First-principles data

thermal (plasma-free) ALD of Ru on Ru(0001), RuF5 + Si2H6 chemistry, doses: 10 Pa for 2 s then 100 Pa for 10 s, with 5 s purges | a mean-field microkinetic model on r2SCAN+rVV10//rev-vdW-DF2 (worse than guessing on published processes) (remark: this model missed its lab check; some by-products' volatility is assumed; self-limited growth, with solid RuSi favoured) | net Ru growth per cycle (100 °C) 2.0 atoms/nm²